Computed values

1. Zn3Hg2Se3STe [No. 6]: PET-OMAD-S (machine-learned potential) ΔE_f -0.41 eV atom⁻¹
2. Nb5V2CN6 [P3m1]: PBEsol ΔE_f -1.17 eV atom⁻¹